Q: What does r2SCAN+SOC give for Cs2GeP2 (space group Ibam, #72) (biaxially strained by -1.2% in the (100) plane)?
A: The E_strain is 1.769 meV atom⁻¹ and the mean in-plane stress σ∥ (positive = tensile) is -0.688 GPa.

Task: estimate the DFT (r2SCAN) result for wurtzite SiGe (space group P63mc) (+2.4% biaxial strain in the (0001) plane, other dimensions held).
Answer: E_strain 15.85 meV atom⁻¹ and mean in-plane stress σ∥ (positive = tensile) 4.854 GPa

Q: What does PET-OMAD-S (machine-learned potential) give for CsYSnCl6 (space group P312, #149) (biaxially strained by -1.5% in the (0001) plane)?
A: The E_strain is 1.296 meV atom⁻¹ and the mean in-plane stress σ∥ (positive = tensile) is -0.368 GPa.

Q: What does PET-OMat-S+D3(BJ) (machine-learned potential) give for ZrSHCl (space group R3m, #160) (-2.4% [1-100] uniaxial strain)?
A: The E_strain is 5.132 meV atom⁻¹ and the uniaxial stress (tension positive) is -4.183 GPa.

Q: What does PET-OMAD-S+D3(BJ) (machine-learned potential) give for BeZn4S5 (space group I-4m2) (+1.2% biaxial strain in the (001) plane)?
A: The E_strain is 1.588 meV atom⁻¹ and the mean in-plane stress σ∥ (positive = tensile) is 1.183 GPa.

Q: What does DFT (PBEsol) give for CdMg3ZnS2Te3 (space group Cm, #8) (biaxially strained by -1.6% in the (001) plane)?
A: The E_strain is 2.575 meV atom⁻¹ and the mean in-plane stress σ∥ (positive = tensile) is -0.934 GPa.

Q: What does vdW-DF3-opt2 give for InAl5N4As2 (space group R3, #146) (biaxially strained by +0.8% in the (0001) plane)?
A: The E_strain is 1.523 meV atom⁻¹ and the mean in-plane stress σ∥ (positive = tensile) is 1.930 GPa.

Task: estimate the PBEsol+D3(BJ) result for hexagonal CdSe (biaxially strained by -0.5% in the (11-20) plane).
Answer: E_strain 0.321 meV atom⁻¹ and mean in-plane stress σ∥ (positive = tensile) -0.325 GPa